DFT results

At the RPBE on r2SCAN+rVV10 geometries level, a shorted capacitor of wurtzite Al0.67Sc0.33N (0001) between Pt(111) electrodes (8 cation planes thick, ordered alloy with zigzag chains of the rarer cation, fcc Pt strained to fit the film, abrupt single-domain model, with Ru in place of the metal of the electrode's first plane at its top interface, polarized away from the top interface) (remark: the same calculation in HSE06 missed its lab check; an electrode reconstructed) shows an electron barrier height for polarization directed away from the interface of 1.42 eV, an electron barrier height for polarization directed toward the interface of 2.01 eV, a p-type Schottky barrier with polarisation pointing away from the interface of 1.60 eV and a p-type SBH (polarization into the interface) of 1.01 eV.

According to TASK on r2SCAN+rVV10 geometries, a wurtzite-phase Al$_{0.67}$Sc$_{0.33}$N (0001) layer between two grounded Ti-terminated TiN (111) contacts (8 cation planes thick, ordered alloy with zigzag chains of the rarer cation, rock-salt TiN strained to fit the film, single domain, with Si in place of all the outermost cations at its top interface, polarized away from the top interface) (remark: the same calculation in HSE06 missed its lab check; the electrode is strained by up to 5.6%; an interface reacted; carriers spilled into the film in r2SCAN+rVV10, so barriers and fields reflect a pinned band edge, not the interface) has an electron barrier height for polarization directed away from the interface of -0.32 eV, an electron barrier height for polarization directed toward the interface of 2.22 eV, a p-type Schottky barrier with polarisation pointing away from the interface of 4.49 eV and a p-type SBH (polarization into the interface) of 1.95 eV.

According to LDA on r2SCAN+rVV10 geometries, a shorted capacitor of tetragonal (P4mm) PbTiO3 (001) between Cr(001) electrodes (16 cation planes thick, ending in TiO2 below and PbO above, bcc Cr strained to fit the film, abrupt single-domain model, polarized toward the top interface) (remark: the same calculation in HSE06 missed its lab check; carriers spilled into the film in r2SCAN+rVV10, so barriers and fields reflect a pinned band edge, not the interface) has an electron barrier height for polarization directed away from the interface of 0.22 eV, an electron barrier height for polarization directed toward the interface of -0.13 eV, a p-type Schottky barrier with polarisation pointing away from the interface of 1.41 eV and a p-type SBH (polarization into the interface) of 1.76 eV.

At the PBEsol with a finer k-mesh on r2SCAN+rVV10 geometries level, a short-circuited Ir(111)/Hf$_{0.5}$Zr$_{0.5}$O$_{2}$(111)/Ir(111) capacitor with the film in the ferroelectric Pca2_1 phase (6 cation planes thick, ordered alloy, fcc Ir strained to fit the film, abrupt single-domain model, polarization counted from cubic fluorite, with 1 O removed for each outermost cation at its top interface, polarized toward the top interface) (remark: the same calculation in HSE06 missed its lab check) shows an electron barrier height for polarization directed away from the interface of 1.70 eV, an electron barrier height for polarization directed toward the interface of 1.15 eV, a p-type Schottky barrier with polarisation pointing away from the interface of 2.28 eV and a p-type SBH (polarization into the interface) of 2.83 eV.

At the RPBE on r2SCAN+rVV10 geometries level, a short-circuited Pt(111)/Hf$_{0.5}$Zr$_{0.5}$O$_{2}$(111)/Pt(111) capacitor with the film in the ferroelectric Pca2_1 phase (6 cation planes thick, ordered alloy, fcc Pt strained to fit the film, abrupt single-domain model, polarization counted from cubic fluorite, with 1 O added for each outermost cation at its top interface, polarized toward the top interface) (remark: the same calculation in HSE06 missed its lab check; an electrode reconstructed) shows an electron barrier height for polarization directed away from the interface of 2.36 eV, an electron barrier height for polarization directed toward the interface of 3.03 eV, a p-type Schottky barrier with polarisation pointing away from the interface of 1.81 eV and a p-type SBH (polarization into the interface) of 1.13 eV.

According to TASK on r2SCAN+rVV10 geometries, a shorted capacitor of wurtzite Al0.67Sc0.33N (0001) between Mo(110) electrodes (8 cation planes thick, ordered alloy with zigzag chains of the rarer cation, bcc Mo strained to fit the film, abrupt single-domain model, with 1/3 N removed and 1/3 O added for each outermost cation at its top interface, polarized toward the top interface) (remark: the same calculation in HSE06 missed its lab check) has an electron barrier height for polarization directed away from the interface of 1.34 eV, an electron barrier height for polarization directed toward the interface of 1.16 eV, a p-type Schottky barrier with polarisation pointing away from the interface of 2.58 eV and a p-type SBH (polarization into the interface) of 2.76 eV.

At the r2SCAN+rVV10 level, a shorted capacitor of wurtzite Al0.86B0.14N (0001) between Si-ended CoSi2(111) electrodes (8 cation planes thick, ordered alloy with zigzag chains of the rarer cation, fluorite-type CoSi2 strained to fit the film, abrupt single-domain model) (remark: the same calculation in HSE06 missed its lab check; the electrode is strained by up to 7.1%; an electrode reconstructed) shows an electron barrier height for polarization directed away from the interface of 2.75 eV, an electron barrier height for polarization directed toward the interface of 3.03 eV, a p-type Schottky barrier with polarisation pointing away from the interface of 2.42 eV and a p-type SBH (polarization into the interface) of 2.14 eV.

According to r2SCAN+rVV10, a shorted capacitor of polar (Pca21) Hf0.5Zr0.5O2 (001) on Ti-ended TiN(111) and under Au(111) (8 cation planes thick, ordered alloy, rock-salt TiN and fcc Au strained to fit the film, abrupt single-domain model, polarization counted from cubic fluorite, polarized toward the top interface) (remark: the same calculation in HSE06 missed its lab check; an electrode reconstructed) has an electron barrier height for polarization directed away from the interface of 1.29 eV, an electron barrier height for polarization directed toward the interface of 3.46 eV, a p-type Schottky barrier with polarisation pointing away from the interface of 3.42 eV and a p-type SBH (polarization into the interface) of 1.24 eV.

According to HSE06 band edges on the r2SCAN+rVV10 line-up, a short-circuited Ru(0001)/ZrO$_{2}$(111)/Ru(0001) capacitor with a polar Pca2_1 film (6 cation planes thick, hcp Ru strained to fit the film, abrupt single-domain model, polarization counted from cubic fluorite, with 1/2 N added for each outermost cation at its top interface, polarized away from the top interface) (remark: this method missed its lab check) has an electron barrier height for polarization directed away from the interface of 2.32 eV, an electron barrier height for polarization directed toward the interface of 2.29 eV, a p-type Schottky barrier with polarisation pointing away from the interface of 3.20 eV and a p-type SBH (polarization into the interface) of 3.23 eV.

At the LDA on r2SCAN+rVV10 geometries level, a shorted capacitor of polar (Pca21) ZrO2 (001) between Ti-ended TiN(111) electrodes (8 cation planes thick, rock-salt TiN strained to fit the film, abrupt single-domain model, polarization counted from cubic fluorite, with 1/2 O added and 1/2 H added for each outermost cation at its top interface, polarized toward the top interface) (remark: the same calculation in HSE06 missed its lab check) shows an electron barrier height for polarization directed away from the interface of 0.70 eV, an electron barrier height for polarization directed toward the interface of 0.58 eV, a p-type Schottky barrier with polarisation pointing away from the interface of 3.15 eV and a p-type SBH (polarization into the interface) of 3.27 eV.

According to PBEsol on r2SCAN+rVV10 geometries, a shorted capacitor of polar (Pca21) HfO2 (001) between Mo(110) electrodes (8 cation planes thick, bcc Mo strained to fit the film, abrupt single-domain model, polarization counted from cubic fluorite, with 1/2 O removed and 1/2 N added for each outermost cation at its top interface, polarized toward the top interface) (remark: the same calculation in HSE06 missed its lab check) has an electron barrier height for polarization directed away from the interface of 1.54 eV, an electron barrier height for polarization directed toward the interface of 1.31 eV, a p-type Schottky barrier with polarisation pointing away from the interface of 2.83 eV and a p-type SBH (polarization into the interface) of 3.06 eV.

According to PBEsol on r2SCAN+rVV10 geometries, a ferroelectric Pca2_1 Hf$_{0.5}$Zr$_{0.5}$O$_{2}$(001) film sandwiched between Ti-terminated TiN(111) electrodes under short-circuit conditions (8 cation planes thick, ordered alloy, rock-salt TiN strained to fit the film, single domain, polarization counted from cubic fluorite, with Ga in place of all the outermost cations and 1/2 O removed for each outermost cation at its top interface, polarized away from the top interface) (remark: the same calculation in HSE06 missed its lab check; an interface reacted; the film became distorted at an interface) has an electron barrier height for polarization directed away from the interface of 1.93 eV, an electron barrier height for polarization directed toward the interface of 0.27 eV, a p-type Schottky barrier with polarisation pointing away from the interface of 2.14 eV and a p-type SBH (polarization into the interface) of 3.80 eV.

According to r2SCAN+rVV10, a shorted Hf$_{0.5}$Zr$_{0.5}$O$_{2}$ FeCAP (Pca21 phase, (001) orientation) with RuAl(110) on both sides (8 cation planes thick, ordered alloy, CsCl-type RuAl strained to fit the film, abrupt single-domain model, polarization counted from cubic fluorite, with 1/2 O removed and 1/2 F added for each outermost cation at its top interface, polarized toward the top interface) (remark: the same calculation in HSE06 missed its lab check) has an electron barrier height for polarization directed away from the interface of 1.69 eV, an electron barrier height for polarization directed toward the interface of 2.26 eV, a p-type Schottky barrier with polarisation pointing away from the interface of 2.92 eV and a p-type SBH (polarization into the interface) of 2.36 eV.

At the HSE06 band edges on the r2SCAN+rVV10 line-up level, a wurtzite-phase Ga$_{0.67}$Sc$_{0.33}$N (0001) layer between two grounded N-terminated ZrN (111) contacts (single-domain film of 8 cation layers, zigzag-chain ordering of the minority cation, abrupt interfaces, rocksalt ZrN coherently strained to the film) (remark: this method missed its lab check; an electrode reconstructed) shows an electron barrier height for polarization directed away from the interface of 3.27 eV, an electron barrier height for polarization directed toward the interface of 1.72 eV, a p-type Schottky barrier with polarisation pointing away from the interface of 0.98 eV and a p-type SBH (polarization into the interface) of 2.52 eV.

At the PBEsol on r2SCAN+rVV10 geometries level, a ferroelectric Pca2_1 HfO$_{2}$(001) film sandwiched between Ti-terminated TiN(111) electrodes under short-circuit conditions (8 cation planes thick, rock-salt TiN strained to fit the film, abrupt single-domain model, polarization counted from cubic fluorite, with 1 O removed for each outermost cation at its top interface, polarized toward the top interface) (remark: the same calculation in HSE06 missed its lab check; electrons in the film probably pin an interface's barrier) shows an electron barrier height for polarization directed away from the interface of 0.87 eV, an electron barrier height for polarization directed toward the interface of 0.32 eV, a p-type Schottky barrier with polarisation pointing away from the interface of 3.48 eV and a p-type SBH (polarization into the interface) of 4.02 eV.

At the LDA on r2SCAN+rVV10 geometries level, a slab of Pca2_1 Hf$_{0.5}$Zr$_{0.5}$O$_{2}$(001) in contact on both sides with the Si face of short-circuited CoSi$_{2}$(001) electrodes (8 cation planes thick, ordered alloy, fluorite-type CoSi2 strained to fit the film, abrupt single-domain model, polarization counted from cubic fluorite, with 1/2 N added for each outermost cation at its top interface, polarized away from the top interface) (remark: the same calculation in HSE06 missed its lab check; the electrode is strained by up to 5.1%) shows an electron barrier height for polarization directed away from the interface of 0.95 eV, an electron barrier height for polarization directed toward the interface of 1.23 eV, a p-type Schottky barrier with polarisation pointing away from the interface of 3.01 eV and a p-type SBH (polarization into the interface) of 2.72 eV.

According to HSE06 band edges on the r2SCAN+rVV10 line-up, a short-circuited Mo(110)/Hf$_{0.5}$Zr$_{0.5}$O$_{2}$(001)/Mo(110) capacitor with a polar Pca2_1 film (8 cation planes thick, ordered alloy, bcc Mo strained to fit the film, abrupt single-domain model, polarization counted from cubic fluorite, with Zn in place of all the outermost cations and 1 O removed for each outermost cation at its top interface, polarized away from the top interface) (remark: this method missed its lab check) has an electron barrier height for polarization directed away from the interface of 2.82 eV, an electron barrier height for polarization directed toward the interface of 1.80 eV, a p-type Schottky barrier with polarisation pointing away from the interface of 2.97 eV and a p-type SBH (polarization into the interface) of 3.99 eV.

According to PBEsol on r2SCAN+rVV10 geometries, a shorted capacitor of wurtzite Al0.86Sc0.14N (0001) between Ti(0001) electrodes (8 cation planes thick, ordered alloy with zigzag chains of the rarer cation, hcp Ti strained to fit the film, single domain) (remark: the same calculation in HSE06 missed its lab check; an interface reacted) has an electron barrier height for polarization directed away from the interface of 0.61 eV, an electron barrier height for polarization directed toward the interface of 1.62 eV, a p-type Schottky barrier with polarisation pointing away from the interface of 2.78 eV and a p-type SBH (polarization into the interface) of 1.78 eV.

At the RPBE on r2SCAN+rVV10 geometries level, a wurtzite-phase Zn$_{0.67}$Mg$_{0.33}$O (0001) layer between two grounded N-terminated VN (111) contacts (single-domain film of 8 cation layers, zigzag-chain ordering of the minority cation, abrupt interfaces, rocksalt VN coherently strained to the film) (remark: the same calculation in HSE06 missed its lab check; an electrode reconstructed; a band edge may be pinned at the Fermi level) shows an electron barrier height for polarization directed away from the interface of 0.25 eV, an electron barrier height for polarization directed toward the interface of 0.65 eV, a p-type Schottky barrier with polarisation pointing away from the interface of 1.58 eV and a p-type SBH (polarization into the interface) of 1.18 eV.

According to r2SCAN+rVV10, a short-circuited W(110)/Hf$_{0.5}$Zr$_{0.5}$O$_{2}$(001)/W(110) capacitor with a polar Pca2_1 film (8 cation planes thick, ordered alloy, bcc W strained to fit the film, single domain, polarization counted from cubic fluorite, with Ga in place of all the outermost cations and 1/2 O removed for each outermost cation at its top interface, polarized away from the top interface) (remark: the same calculation in HSE06 missed its lab check; an interface reacted) has an electron barrier height for polarization directed away from the interface of 2.91 eV, an electron barrier height for polarization directed toward the interface of 2.04 eV, a p-type Schottky barrier with polarisation pointing away from the interface of 1.70 eV and a p-type SBH (polarization into the interface) of 2.58 eV.

At the LDA on r2SCAN+rVV10 geometries level, a wurtzite-phase Zn$_{0.67}$Mg$_{0.33}$O (0001) layer between two grounded Hf-terminated HfN (111) contacts (8 cation planes across the film, ordered cation sublattice with zigzag chains of the minority species, film's in-plane lattice imposed on NaCl-type HfN, no domain walls) (remark: the same calculation in HSE06 missed its lab check; an interface reacted; carriers spilled into the film in r2SCAN+rVV10, so barriers and fields reflect a pinned band edge, not the interface) shows an electron barrier height for polarization directed away from the interface of -0.30 eV, an electron barrier height for polarization directed toward the interface of -1.00 eV, a p-type Schottky barrier with polarisation pointing away from the interface of 1.97 eV and a p-type SBH (polarization into the interface) of 2.67 eV.

At the spin-polarized r2SCAN+rVV10 on geometries relaxed without spin level, a short-circuited capacitor of tetragonal P4mm PbTiO$_{3}$ (001) between a SrO-terminated SrRuO$_{3}$(001) bottom electrode and a SrO-terminated SrVO$_{3}$(001) top electrode (17 cation planes thick, ending in TiO2, cubic perovskite SrRuO3 and cubic perovskite SrVO3 strained to fit the film, abrupt single-domain model, polarized away from the top interface) (remark: the same calculation in HSE06 missed its lab check; carriers spilled into the film in r2SCAN+rVV10, so barriers and fields reflect a pinned band edge, not the interface) shows an electron barrier height for polarization directed away from the interface of 1.03 eV, an electron barrier height for polarization directed toward the interface of -0.31 eV, a p-type Schottky barrier with polarisation pointing away from the interface of 0.92 eV and a p-type SBH (polarization into the interface) of 2.26 eV.

According to LDA on r2SCAN+rVV10 geometries, a slab of Pca2_1 Hf$_{0.5}$Zr$_{0.5}$O$_{2}$(001) in contact on both sides with the Si face of short-circuited WSi$_{2}$(001) electrodes (8 cation planes thick, ordered alloy, tetragonal WSi2 strained to fit the film, abrupt single-domain model, polarization counted from cubic fluorite) (remark: the same calculation in HSE06 missed its lab check) has an electron barrier height for polarization directed toward the interface of 1.96 eV.

At the TASK on r2SCAN+rVV10 geometries level, a metal-ferroelectric-metal stack of (001)-oriented P4mm BaTiO$_{3}$ and Al(001) electrodes at zero bias (17 cation planes thick, ending in BaO, fcc Al strained to fit the film, started as one domain, polarity named as it started) (remark: the same calculation in HSE06 missed its lab check; the film split into two opposed domains, so its polarization and field are only means; an electrode reconstructed; sensitive to spin; carriers spilled into the film in r2SCAN+rVV10, so barriers and fields reflect a pinned band edge, not the interface; rough, as the potential in the film isn't linear) shows an electron barrier height for polarization directed away from the interface of -0.36 eV, an electron barrier height for polarization directed toward the interface of -0.39 eV, a p-type Schottky barrier with polarisation pointing away from the interface of 2.93 eV and a p-type SBH (polarization into the interface) of 2.96 eV.

According to PBEsol with a finer k-mesh on r2SCAN+rVV10 geometries, a shorted MIM capacitor with a wurtzite Al$_{0.86}$B$_{0.14}$N(0001) dielectric and Ir(111) electrodes (8 cation layers thick, ordered alloy with minority cations in zigzag chains, fcc Ir strained to match the film, abrupt interfaces, single domain) (remark: the same calculation in HSE06 missed its lab check) has an electron barrier height for polarization directed away from the interface of 3.04 eV, an electron barrier height for polarization directed toward the interface of 2.44 eV, a p-type Schottky barrier with polarisation pointing away from the interface of 1.33 eV and a p-type SBH (polarization into the interface) of 1.93 eV.

At the RPBE on r2SCAN+rVV10 geometries level, a short-circuited Mo(110)/ZrO$_{2}$(001)/Mo(110) capacitor with a polar Pca2_1 film (8 cation planes thick, bcc Mo strained to fit the film, abrupt single-domain model, polarization counted from cubic fluorite, with 1/2 O added for each outermost cation at its top interface, polarized away from the top interface) (remark: the same calculation in HSE06 missed its lab check) shows an electron barrier height for polarization directed away from the interface of 1.09 eV, an electron barrier height for polarization directed toward the interface of 1.29 eV, a p-type Schottky barrier with polarisation pointing away from the interface of 2.85 eV and a p-type SBH (polarization into the interface) of 2.65 eV.

At the HSE06 band edges on the r2SCAN+rVV10 line-up level, a shorted capacitor of wurtzite Ga0.67Sc0.33N (0001) between Ti-ended TiC(111) electrodes (8 cation planes thick, ordered alloy with zigzag chains of the rarer cation, rock-salt TiC strained to fit the film, single domain) (remark: this method missed its lab check; the electrode is strained by up to 6.3%; an interface reacted; rough, as the potential in the film isn't linear) shows an electron barrier height for polarization directed away from the interface of 1.54 eV, an electron barrier height for polarization directed toward the interface of 1.00 eV, a p-type Schottky barrier with polarisation pointing away from the interface of 2.74 eV and a p-type SBH (polarization into the interface) of 3.28 eV.

According to PBEsol with a finer k-mesh on r2SCAN+rVV10 geometries, a metal-ferroelectric-metal stack of (001)-oriented P4mm PbZr$_{0.5}$Ti$_{0.5}$O$_{3}$ and V(001) electrodes at zero bias (17 cation planes thick, ending in (Zr,Ti)O2, ordered alloy, bcc V strained to fit the film, abrupt single-domain model) (remark: the same calculation in HSE06 missed its lab check; the electrode is strained by up to 5.3%; carriers spilled into the film in r2SCAN+rVV10, so barriers and fields reflect a pinned band edge, not the interface; electrons in the film probably pin an interface's barrier) has an electron barrier height for polarization directed away from the interface of 0.12 eV, an electron barrier height for polarization directed toward the interface of -0.12 eV, a p-type Schottky barrier with polarisation pointing away from the interface of 2.27 eV and a p-type SBH (polarization into the interface) of 2.50 eV.

At the RPBE on r2SCAN+rVV10 geometries level, a short-circuited capacitor of tetragonal P4mm BaTiO$_{3}$ (001) between a SrO-terminated SrRuO$_{3}$(001) bottom electrode and a SrO-terminated SrMoO$_{3}$(001) top electrode (17 cation planes thick, ending in TiO2, cubic perovskite SrRuO3 and cubic perovskite SrMoO3 strained to fit the film, abrupt single-domain model, polarized away from the top interface, reached by spontaneous reversal from the opposite polarity) (remark: the same calculation in HSE06 missed its lab check; sensitive to the k-mesh; sensitive to spin; a band edge is near the Fermi level in r2SCAN+rVV10, so carriers may spill into the film) shows an electron barrier height for polarization directed away from the interface of 0.30 eV, an electron barrier height for polarization directed toward the interface of 0.06 eV, a p-type Schottky barrier with polarisation pointing away from the interface of 1.60 eV and a p-type SBH (polarization into the interface) of 1.84 eV.